Relaxed structures from a DFT study of interstitial O near the interface of amorphous Al2O3 on amorphous In3GaZn2O8

They can include metastable forms and reference structures, such as a clean host or a free molecule. Learned potentials proposed many of the starting structures, and made any amorphous part.

A periodic cell (Al52Ga10In30O159Zn20), relaxed in r2SCAN:
271
Lattice="11 0 0 0 11 0 0 0 26.1985" pbc="T T T"
O 7.547 9.47 0.248
O 0.328 10.061 0.21
In 8.234 3.502 0.414
O 5.543 7.161 0.624
In 2.558 3.741 0.651
Zn 6.937 0.23 0.814
Zn 3.598 0.334 0.774
O 9.23 5.166 1.004
Ga 5.733 5.269 1.047
In 3.468 7.453 1.102
In 9.4 9.105 1.088
O 5.977 3.181 1.154
O 1.319 7.731 1.156
O 3.857 5.216 1.417
In 0.089 6.028 1.411
Zn 0.048 2.402 1.635
O 9.18 2.223 1.722
O 3.273 9.672 1.735
O 3.292 2.027 1.911
Zn 1.339 9.716 1.961
O 1.044 3.959 2.264
O 5.855 0.094 2.429
O 9.454 7.478 2.399
O 0.867 0.781 2.582
O 8.862 10.508 2.589
O 6.537 5.633 2.747
Zn 8.471 5.71 2.716
In 5.329 2.104 2.792
O 3.949 7.267 3.159
Zn 4.144 5.196 3.423
Ga 10.329 0.083 3.537
Ga 2.349 1.535 3.477
Zn 8.88 2.71 3.551
O 0.584 6.503 3.593
O 0.25 9.43 3.63
In 4.305 9.461 3.555
O 7.161 1.958 3.929
O 9.455 4.492 4.011
Ga 10.21 7.723 4.109
O 4.72 3.525 4.191
O 6.167 8.932 4.223
In 7.285 10.703 4.163
O 3.586 0.383 4.267
In 0.661 4.435 4.302
Zn 2.322 7.124 4.28
O 10.041 1.491 4.636
In 6.449 6.893 4.56
O 2.665 5.289 4.811
O 1.775 2.577 4.884
O 8.566 7.129 5
O 2.949 8.732 5.199
Zn 1.185 9.498 5.378
In 6.314 2.878 5.611
O 8.874 10.167 5.59
O 6.88 4.99 5.657
O 10.88 8.08 5.88
Zn 4.346 0.485 6.045
O 6.387 0.503 6.002
In 8.984 4.974 6.06
In 3.133 3.886 6.184
O 5.135 6.895 6.209
O 0.141 4.848 6.295
In 9.174 1.025 6.531
Zn 1.156 1.609 6.519
O 4.507 2.366 6.585
O 8.121 2.94 6.741
In 8.929 8.405 6.848
O 1.153 10.678 6.861
Zn 0.413 6.567 7.062
In 3.9 8.242 7.081
Zn 5.867 5.474 7.271
O 10.596 2.102 7.478
O 9.374 6.406 7.639
O 4.341 10.27 7.588
O 2.119 2.83 7.749
O 1.811 7.759 7.854
O 7.161 8.724 7.898
O 4.167 4.708 8.02
In 6.484 10.759 8.01
Ga 0.937 9.471 8.207
O 8.406 0.554 8.479
In 3.99 2.518 8.67
O 10.204 9.073 8.719
In 7.737 2.808 8.821
O 5.927 1.701 8.886
O 6.817 4.852 8.883
In 0.367 3.056 9.102
Zn 8.618 5.647 9.242
O 4.412 7.974 9.173
O 9.42 3.906 9.725
Zn 2.238 7.53 9.806
In 6.568 8.119 9.801
O 1.846 9.635 9.826
In 4.001 10.045 9.831
O 3.359 1.01 9.969
In 4.754 5.268 9.968
O 6.12 10.15 10.195
O 10.941 1.341 10.332
Ga 10.125 8.13 10.337
In 9.206 0.271 10.405
O 1.792 3.878 10.37
O 8.49 7.245 10.402
Zn 1.595 0.452 10.616
O 4.573 3.307 10.684
O 0.486 6.969 10.654
O 7.821 1.852 10.824
Zn 5.833 1.656 10.892
O 3.177 6.367 11.034
O 6.001 6.492 11.085
O 9.849 9.589 11.53
Ga 2.959 2.932 11.566
In 9.005 3.228 11.81
In 1.371 5.409 11.844
O 3.813 9.491 11.994
O 2.049 1.48 12.236
Zn 7.806 6.621 12.203
In 4.534 7.424 12.299
O 10.877 3.84 12.44
O 5.375 1.191 12.687
O 7.909 4.742 12.693
O 6.314 8.461 12.74
Zn 5.605 10.29 12.757
O 2.87 4.242 12.856
O 9.638 1.516 12.984
Ga 0.483 1.852 13.088
Ga 10.001 9.111 13.343
O 8.81 7.654 13.523
In 2.582 9.386 13.659
O 0.674 8.483 13.831
O 0.728 5.781 13.905
O 3.457 7.466 14.021
O 0.351 0.205 14.061
Ga 5.899 2.049 14.203
O 5.654 3.9 14.227
Al 10.887 4.301 14.161
Al 7.485 4.266 14.347
Zn 3.842 4.508 14.393
O 1.678 -0.001 14.609
O 7.679 2.478 14.56
O 0.826 2.901 14.625
In 7.204 8.53 14.638
O 6.312 10.429 14.671
O 9.269 9.907 14.881
Al 0.71 7.129 14.969
In 9.178 1.081 15.114
O 9.412 4.548 15.075
O 7.259 5.732 15.412
O 3.113 9.345 15.768
O 5.226 1.557 15.918
O 10.208 7.278 15.928
Al 3.659 7.598 15.884
O 4.05 5.75 15.961
Al 8.946 6.016 16.027
O 5.618 7.68 15.981
O 2.995 3.501 16.213
O 1.914 6.831 16.184
Al 6.138 0.056 16.287
Al 1.18 2.607 16.341
Al 5.758 5.859 16.446
Al 9.746 8.981 16.369
Al 1.904 10.495 16.381
O 10.361 2.063 16.622
Al 2.36 5.154 16.71
O 8.083 8.409 16.695
O 7.824 0.389 16.767
O 2.002 1.165 16.926
Al 4.525 2.858 16.937
O 0.3 9.742 16.934
O 0.654 4.263 17.009
O 5.728 4.163 17.231
Al 9.766 3.565 17.382
O 5.49 9.851 17.416
Al 6.515 8.272 17.521
O 8.88 5.159 17.579
O 8.034 2.878 17.834
O 3.832 7.741 17.891
O 6.592 6.399 18.009
Al 7.249 4.436 18.14
O 2.582 10.267 18.215
Al 7.91 1.214 18.322
O 4.19 2.047 18.45
Al 4.077 9.399 18.36
O 2.527 5.29 18.461
Al 2.524 1.18 18.74
Al 0.808 9.633 18.694
O 1.429 2.587 18.936
Al 2.682 6.952 18.97
Al 1.089 4.363 19.111
O 6.461 0.621 19.169
O 10.183 3.492 19.179
O 1.307 8.01 19.16
O 6.796 8.555 19.273
O 10.122 9.101 19.262
O 9.317 0.885 19.361
O 0.019 5.761 19.429
O 0.769 0.208 19.589
Al 10.869 1.862 19.577
Al 7.188 6.822 19.718
O 7.476 4.748 19.893
Al 9.412 5.045 19.943
Al 10.641 7.442 19.908
Al 5.064 1.568 19.964
O 8.902 6.821 20.047
O 4.502 9.38 20.15
Al 6.355 10.021 20.297
Al 9.454 10.362 20.27
O 3.343 0.902 20.404
O 3.394 6.796 20.571
O 1.787 4.354 20.944
O 5.9 6.412 20.89
O 5.884 2.857 20.972
O 7.947 10.229 21.08
O 0.383 1.904 21.326
Al 6.108 4.656 21.33
Al 4.796 7.79 21.308
O 5.548 0.389 21.39
Al 0.919 0.194 21.492
Al 3.771 10.508 21.49
O 9.819 4.643 21.627
O 0.139 7.432 21.618
O 2.057 9.84 21.561
Al 2.913 5.52 21.681
O 10.383 10.391 21.75
O 6.134 8.81 21.982
Al 1.333 3.107 22.107
O 4.331 4.587 22.221
Al 6.481 1.7 22.304
Al 1.674 8.166 22.405
Al 0.089 5.76 22.53
O 3.595 8.282 22.596
O 8.143 2.297 22.689
Al 7.524 9.586 22.667
O 7.155 4.861 22.835
O 1.858 6.323 22.845
O 2.729 2.413 23.01
Al 8.796 4.103 22.977
O 3.955 10.922 23.304
O 0.606 4.054 23.355
Al 10.408 9.994 23.449
O 0.986 0.411 23.451
Al 4.109 3.401 23.52
O 8.938 8.897 23.487
O 7.003 0.092 23.576
O 5.557 2.392 23.691
O 9.78 5.886 23.766
Al 2.621 0.86 23.892
O 0.705 8.805 23.868
O 4.962 6.43 24.093
Al 6.51 5.756 24.242
Al 4.107 7.904 24.222
Al 8.51 1.504 24.262
Al 9.205 7.372 24.43
Al 5.386 10.798 24.356
O 9.797 0.319 24.577
O 9.307 3.356 24.606
O 5.351 9.094 24.825
O 7.512 7.105 24.856
Al 0.034 3.846 24.983
O 3.976 3.381 25.302
Al 0.5 0.602 25.369
O 2.78 8.05 25.351
O 2.32 0.619 25.569
Al 5.657 2.582 25.597
O 6.556 4.594 25.578
Al 0.985 8.402 25.629
O 7.432 1.776 25.659
O 5.161 0.759 25.835
O 10.229 7.758 25.807
Al 6.515 8.21 25.836
O 0.423 2.324 25.87
O 0.996 4.951 25.972

A periodic cell (Al52Ga10In30O159Zn20), relaxed in r2SCAN:
271
Lattice="11 0 0 0 11 0 0 0 26.1985" pbc="T T T"
O 0.336 10.063 0.211
O 7.544 9.47 0.251
In 8.235 3.514 0.404
In 2.552 3.739 0.646
O 5.542 7.157 0.623
Zn 6.949 0.236 0.821
Zn 3.608 0.333 0.783
O 9.227 5.176 1.008
Ga 5.727 5.266 1.048
In 3.469 7.452 1.107
In 9.399 9.108 1.085
O 5.975 3.19 1.155
O 1.321 7.73 1.164
O 3.851 5.215 1.417
In 0.088 6.031 1.426
Zn 0.043 2.416 1.635
O 9.175 2.234 1.712
O 3.275 9.669 1.74
O 3.292 2.036 1.911
Zn 1.341 9.719 1.959
O 1.039 3.969 2.275
O 5.848 0.107 2.428
O 9.444 7.487 2.407
O 0.863 0.784 2.564
O 8.848 10.524 2.564
Zn 8.458 5.725 2.713
In 5.327 2.116 2.793
O 6.527 5.631 2.75
O 3.942 7.26 3.168
Zn 4.122 5.189 3.419
Ga 10.319 0.091 3.51
Ga 2.337 1.544 3.466
Zn 8.865 2.735 3.532
O 0.571 6.511 3.613
O 0.236 9.437 3.623
In 4.288 9.459 3.567
O 7.158 1.971 3.931
O 9.441 4.509 4.013
Ga 10.194 7.733 4.117
In 7.266 10.703 4.144
O 4.708 3.527 4.198
O 6.156 8.925 4.209
O 3.556 0.38 4.263
In 0.647 4.435 4.315
Zn 2.313 7.124 4.288
O 10.045 1.511 4.595
In 6.418 6.889 4.562
O 2.653 5.292 4.822
O 1.772 2.582 4.878
O 8.543 7.134 5.006
O 2.941 8.73 5.207
Zn 1.175 9.499 5.364
In 6.31 2.887 5.616
O 8.857 10.171 5.553
O 6.854 5.002 5.669
O 10.851 8.101 5.893
Zn 4.31 0.506 6.036
O 6.346 0.494 5.971
In 8.961 4.995 6.061
In 3.14 3.891 6.187
O 5.138 6.921 6.244
O 0.113 4.85 6.305
In 9.162 1.05 6.463
Zn 1.168 1.597 6.505
O 4.515 2.377 6.601
O 8.122 2.957 6.732
In 8.886 8.416 6.832
O 1.162 10.67 6.848
Zn 0.392 6.571 7.062
In 3.887 8.262 7.102
Zn 5.857 5.482 7.298
O 10.602 2.045 7.471
O 9.363 6.432 7.649
O 4.298 10.302 7.592
O 2.121 2.83 7.723
O 1.791 7.765 7.846
O 7.155 8.735 7.941
In 6.432 10.761 7.982
O 4.168 4.715 8.054
Ga 0.93 9.47 8.194
O 8.359 0.553 8.365
In 3.99 2.54 8.687
In 7.77 2.776 8.828
O 10.173 9.162 8.766
O 5.94 1.712 8.9
O 6.824 4.829 8.895
In 0.37 3.039 9.076
Zn 8.629 5.609 9.243
O 4.38 8.025 9.206
O 9.429 3.862 9.698
Zn 2.289 7.52 9.792
O 1.823 9.644 9.812
In 6.56 8.153 9.863
In 3.967 10.1 9.854
O 3.277 1.062 9.979
In 4.816 5.213 10.019
In 9.253 0.085 10.167
O 6.095 10.195 10.171
O 10.853 1.337 10.309
O 1.84 3.791 10.336
Ga 10.154 8.071 10.319
O 8.503 7.219 10.39
Zn 1.496 0.439 10.588
O 0.522 6.916 10.573
O 4.617 3.261 10.709
O 7.932 1.682 10.841
Zn 5.931 1.634 10.901
O 3.206 6.323 11.027
O 6.019 6.498 11.118
Ga 2.977 2.81 11.543
O 9.865 9.532 11.503
In 9.164 2.998 11.821
In 1.41 5.341 11.786
O 3.768 9.51 11.975
Zn 7.867 6.456 12.14
O 2.005 1.377 12.217
In 4.503 7.457 12.281
O 10.889 3.889 12.379
O 7.938 4.583 12.57
O 5.339 1.218 12.674
O 6.267 8.54 12.682
O 2.868 4.13 12.838
Zn 5.561 10.334 12.764
O 9.922 1.403 13.234
Ga 9.947 9.015 13.294
Ga 0.718 1.661 13.422
O 8.736 7.608 13.49
In 2.595 9.479 13.697
O 0.757 5.81 13.837
O 0.682 8.53 13.774
O 3.453 7.505 14.015
Al 10.908 4.322 14.073
Ga 5.865 2.07 14.191
O 5.66 3.918 14.209
Al 7.511 4.251 14.258
Zn 3.825 4.49 14.37
O 7.676 2.45 14.455
O 1.167 0.164 14.616
O 2.683 0.433 14.616
In 7.122 8.482 14.589
O 0.892 2.994 14.675
O 6.34 10.434 14.671
O 9.44 9.968 14.822
O 9.41 4.569 14.942
Al 0.751 7.151 14.912
In 9.099 1.095 15.187
O 7.261 5.739 15.333
O 10.21 7.29 15.844
O 2.878 9.216 15.805
O 5.25 1.574 15.924
O 4.05 5.732 15.939
Al 8.966 5.998 15.931
Al 3.603 7.562 15.884
O 5.598 7.676 15.961
O 1.886 6.756 16.168
Al 6.135 0.058 16.285
O 2.995 3.49 16.258
Al 9.771 8.995 16.312
Al 1.878 10.582 16.325
Al 1.168 2.644 16.397
Al 5.768 5.851 16.399
O 10.339 2.103 16.608
O 8.076 8.476 16.614
Al 2.368 5.133 16.737
O 7.814 0.395 16.793
O 1.906 1.195 17.017
Al 4.531 2.858 16.957
O 0.277 9.771 16.952
O 0.651 4.259 17.095
O 5.739 4.17 17.216
Al 9.767 3.565 17.436
O 5.466 9.846 17.386
O 8.879 5.147 17.488
Al 6.528 8.282 17.486
O 8.028 2.876 17.855
O 3.829 7.732 17.888
O 6.623 6.409 17.966
Al 7.261 4.454 18.115
O 2.594 10.295 18.223
Al 7.904 1.218 18.355
Al 4.066 9.396 18.355
O 4.186 2.043 18.465
O 2.542 5.293 18.485
Al 0.818 9.647 18.683
Al 2.504 1.179 18.781
O 1.432 2.605 19.026
Al 2.687 6.958 18.983
Al 1.095 4.377 19.131
O 6.451 0.608 19.172
O 10.158 3.494 19.22
O 1.314 8.018 19.159
O 6.805 8.562 19.242
O 10.137 9.105 19.288
O 9.319 0.892 19.381
O 0.011 5.765 19.439
O 0.771 0.216 19.619
Al 10.867 1.874 19.627
Al 7.193 6.829 19.694
O 7.487 4.764 19.872
Al 10.65 7.452 19.915
Al 5.059 1.562 19.976
Al 9.413 5.055 19.986
O 8.904 6.829 20.054
O 4.509 9.378 20.149
Al 6.36 10.014 20.294
Al 9.467 10.364 20.283
O 3.345 0.903 20.435
O 3.391 6.807 20.589
O 5.9 6.414 20.864
O 5.894 2.859 20.97
O 1.772 4.386 20.978
O 7.952 10.225 21.078
Al 6.111 4.661 21.32
Al 4.803 7.792 21.307
O 5.557 0.385 21.4
O 0.369 1.905 21.373
Al 0.92 0.195 21.516
Al 3.774 10.498 21.505
O 0.155 7.423 21.626
O 2.056 9.84 21.577
O 9.823 4.646 21.657
Al 2.918 5.534 21.704
O 10.381 10.397 21.774
O 6.149 8.802 21.975
Al 1.337 3.114 22.122
O 4.338 4.588 22.221
Al 6.484 1.702 22.304
Al 1.68 8.172 22.415
Al 0.108 5.761 22.552
O 3.61 8.303 22.598
O 8.145 2.296 22.697
Al 7.532 9.584 22.666
O 7.157 4.866 22.829
O 1.877 6.34 22.878
O 2.734 2.415 23.017
Al 8.791 4.094 22.988
O 3.962 10.926 23.316
O 0.624 4.066 23.374
O 0.995 0.407 23.475
Al 4.115 3.402 23.52
O 8.94 8.896 23.497
Al 10.409 9.993 23.469
O 7.016 0.089 23.584
O 5.562 2.392 23.692
O 9.8 5.89 23.79
Al 2.63 0.865 23.906
O 0.705 8.802 23.878
O 4.964 6.437 24.084
Al 6.511 5.759 24.239
Al 4.109 7.909 24.224
Al 8.503 1.488 24.266
Al 9.209 7.373 24.441
Al 5.394 10.8 24.363
O 9.8 0.32 24.593
O 9.309 3.36 24.612
O 5.356 9.095 24.827
O 7.514 7.102 24.86
Al 0.031 3.861 24.993
O 3.979 3.385 25.302
Al 0.507 0.61 25.378
O 2.785 8.055 25.358
O 2.328 0.634 25.585
Al 5.658 2.584 25.598
O 6.554 4.595 25.573
Al 0.989 8.402 25.636
O 7.431 1.78 25.663
O 5.165 0.762 25.84
O 10.23 7.762 25.818
Al 6.516 8.208 25.839
O 0.429 2.336 25.875
O 0.995 4.961 25.986

A periodic cell (Al52Ga10In30O159Zn20), relaxed in r2SCAN:
271
Lattice="11 0 0 0 11 0 0 0 26.1985" pbc="T T T"
O 0.339 10.07 0.215
O 7.54 9.469 0.258
In 8.245 3.513 0.402
In 2.554 3.743 0.646
O 5.545 7.159 0.636
Zn 6.937 0.233 0.823
Zn 3.603 0.337 0.783
O 9.234 5.176 1.013
Ga 5.733 5.268 1.054
In 3.469 7.451 1.11
In 9.396 9.105 1.094
O 5.976 3.191 1.16
O 1.32 7.732 1.168
O 3.855 5.214 1.423
In 0.095 6.029 1.431
Zn 0.048 2.423 1.632
O 9.181 2.237 1.721
O 3.278 9.672 1.744
O 3.297 2.037 1.919
Zn 1.343 9.72 1.955
O 1.041 3.978 2.276
O 5.849 0.109 2.439
O 9.453 7.484 2.419
O 0.868 0.791 2.569
O 8.853 10.521 2.577
Zn 8.465 5.722 2.718
In 5.335 2.12 2.801
O 6.533 5.628 2.76
O 3.942 7.26 3.172
Zn 4.13 5.189 3.424
Ga 10.327 0.098 3.509
Ga 2.347 1.538 3.474
Zn 8.872 2.73 3.543
O 0.582 6.512 3.633
O 0.239 9.437 3.619
In 4.301 9.457 3.568
O 7.164 1.965 3.944
O 9.448 4.507 4.021
Ga 10.201 7.732 4.131
O 4.714 3.526 4.212
O 6.172 8.92 4.196
In 7.275 10.699 4.159
O 3.554 0.369 4.282
In 0.655 4.431 4.322
Zn 2.33 7.122 4.314
O 10.044 1.502 4.611
In 6.433 6.889 4.57
O 2.66 5.286 4.83
O 1.781 2.578 4.885
O 8.556 7.132 5.023
O 2.978 8.725 5.23
Zn 1.21 9.497 5.325
In 6.323 2.877 5.63
O 8.854 10.159 5.582
O 6.86 4.992 5.676
O 10.876 8.103 5.909
O 6.346 0.476 5.989
Zn 4.316 0.492 6.056
In 8.964 4.986 6.068
In 3.158 3.883 6.189
O 0.118 4.808 6.323
O 5.173 6.946 6.263
In 9.177 1.033 6.487
Zn 1.194 1.578 6.509
O 4.53 2.368 6.613
O 8.14 2.943 6.749
O 1.183 10.648 6.82
In 8.894 8.408 6.862
Zn 0.406 6.54 7.049
In 3.918 8.274 7.142
Zn 5.868 5.49 7.304
O 10.638 1.983 7.505
O 9.378 6.42 7.647
O 2.143 2.819 7.734
O 4.296 10.33 7.653
O 1.823 7.692 7.833
O 7.173 8.734 7.995
In 6.442 10.753 8.009
O 4.176 4.72 8.055
Ga 0.942 9.386 8.112
O 8.372 0.551 8.399
In 4.019 2.55 8.694
In 7.779 2.785 8.848
O 10.207 9.124 8.755
O 5.949 1.702 8.922
O 6.834 4.833 8.896
In 0.37 3.095 9.048
Zn 8.63 5.623 9.25
O 4.396 8.025 9.238
O 9.444 3.883 9.683
O 1.877 9.638 9.691
Zn 2.319 7.502 9.802
In 6.574 8.176 9.935
In 3.968 10.129 9.934
In 4.834 5.248 10.021
O 3.211 1.157 10.106
In 9.251 0.106 10.213
O 6.098 10.224 10.194
Zn 1.387 0.422 10.326
Ga 10.175 8.059 10.327
O 10.82 1.433 10.357
O 1.826 3.762 10.37
O 8.521 7.21 10.411
O 0.563 6.93 10.614
O 4.676 3.288 10.682
Zn 5.979 1.662 10.934
O 7.961 1.713 10.869
O 3.225 6.312 11.064
O 6.031 6.499 11.155
Ga 3.033 2.777 11.471
O 9.844 9.524 11.501
In 9.247 2.996 11.836
In 1.452 5.329 11.852
O 3.838 9.48 12.001
O 1.719 0.148 12.217
Zn 7.882 6.407 12.157
In 4.517 7.462 12.342
O 10.847 4.053 12.415
O 7.939 4.536 12.584
O 5.353 1.215 12.68
O 2.304 1.455 12.684
O 6.311 8.541 12.694
O 2.907 4.049 12.816
Zn 5.56 10.322 12.798
O 9.955 1.414 13.289
Ga 9.931 8.974 13.294
O 8.739 7.556 13.504
In 2.43 9.547 13.62
Ga 0.729 1.367 13.715
O 0.629 8.392 13.713
O 0.953 5.661 14.039
O 3.37 7.572 14.005
Al 10.957 4.242 14.146
Ga 5.874 2.062 14.202
O 5.661 3.907 14.222
Al 7.515 4.226 14.272
Zn 3.815 4.463 14.367
O 7.677 2.431 14.497
In 7.165 8.51 14.6
O 0.889 2.887 14.748
O 6.353 10.455 14.68
O 1.209 10.945 14.729
O 9.388 9.918 14.825
Al 0.764 7.111 14.937
O 9.432 4.521 14.994
In 9.096 1.074 15.231
O 7.265 5.718 15.342
O 3.063 9.423 15.718
Al 3.625 7.668 15.842
O 5.217 1.578 15.925
O 4.03 5.785 15.882
Al 8.966 5.978 15.937
O 10.213 7.257 15.851
O 5.611 7.699 15.943
O 1.911 6.916 16.236
Al 6.117 0.068 16.291
O 2.99 3.542 16.274
Al 9.77 8.957 16.318
Al 1.814 10.53 16.343
Al 5.75 5.869 16.379
Al 1.203 2.651 16.498
O 8.081 8.46 16.642
O 10.361 2.066 16.699
Al 2.363 5.216 16.691
O 7.797 0.398 16.81
O 2.047 1.171 16.932
Al 4.518 2.879 16.957
O 0.264 9.712 16.995
O 0.631 4.317 17.063
O 5.716 4.195 17.208
Al 9.754 3.581 17.415
O 5.479 9.861 17.407
O 8.868 5.165 17.514
Al 6.522 8.287 17.495
O 8.011 2.892 17.842
O 3.84 7.769 17.873
O 6.598 6.42 17.966
Al 7.241 4.473 18.108
O 2.567 10.27 18.241
Al 7.891 1.237 18.361
O 2.533 5.321 18.45
Al 4.069 9.421 18.358
O 4.194 2.064 18.47
Al 2.526 1.169 18.742
Al 0.807 9.632 18.723
O 1.409 2.599 18.868
Al 2.692 6.981 18.956
Al 1.089 4.396 19.087
O 6.445 0.625 19.187
O 10.161 3.508 19.204
O 1.309 8.013 19.199
O 6.798 8.569 19.255
O 10.13 9.109 19.328
O 9.302 0.905 19.388
O 0.011 5.771 19.462
O 0.759 0.227 19.599
Al 10.86 1.876 19.572
Al 7.185 6.835 19.694
O 7.47 4.768 19.87
Al 10.636 7.454 19.936
Al 5.056 1.58 19.98
Al 9.406 5.056 19.975
O 8.894 6.827 20.053
O 4.504 9.395 20.154
Al 6.351 10.026 20.3
Al 9.452 10.381 20.294
O 3.333 0.916 20.419
O 3.408 6.808 20.559
O 1.81 4.348 20.92
O 5.906 6.427 20.88
O 5.89 2.869 20.978
O 7.939 10.238 21.091
O 0.399 1.929 21.316
Al 6.111 4.672 21.321
Al 4.796 7.8 21.304
O 5.541 0.4 21.408
Al 0.916 0.216 21.501
Al 3.765 10.516 21.499
O 2.048 9.853 21.572
O 9.807 4.654 21.655
Al 2.918 5.529 21.658
O 0.118 7.445 21.651
O 10.373 10.433 21.778
O 6.132 8.815 21.988
Al 1.35 3.124 22.102
O 4.338 4.602 22.217
Al 6.475 1.712 22.307
Al 1.67 8.176 22.407
Al 0.088 5.772 22.549
O 3.595 8.291 22.597
O 8.141 2.291 22.698
Al 7.524 9.587 22.674
O 7.155 4.865 22.835
O 1.865 6.329 22.827
O 2.741 2.429 23.013
Al 8.783 4.082 22.983
O 3.953 10.928 23.316
O 0.623 4.068 23.353
O 0.991 0.437 23.465
Al 4.117 3.421 23.521
O 8.939 8.901 23.496
Al 10.408 9.999 23.464
O 7.01 0.092 23.595
O 5.561 2.404 23.698
O 9.806 5.893 23.806
Al 2.628 0.881 23.902
O 0.711 8.817 23.88
O 4.963 6.433 24.105
Al 6.513 5.76 24.244
Al 4.103 7.905 24.223
Al 8.493 1.478 24.267
Al 9.208 7.379 24.443
Al 5.384 10.799 24.364
O 9.799 0.32 24.596
O 9.31 3.36 24.608
O 5.347 9.095 24.833
O 7.513 7.109 24.861
Al 0.034 3.869 24.977
O 3.981 3.393 25.306
Al 0.506 0.617 25.374
O 2.78 8.047 25.36
O 2.327 0.64 25.581
Al 5.659 2.588 25.602
O 6.562 4.598 25.581
Al 0.986 8.409 25.638
O 7.431 1.781 25.669
O 5.163 0.764 25.841
O 10.228 7.774 25.821
Al 6.51 8.209 25.842
O 0.429 2.344 25.871
O 0.998 4.963 25.98
